Calculations on SbAsF8 (P2_1/m) with r2SCAN+rVV10 yield a formation energy per atom of -2.39 eV atom⁻¹.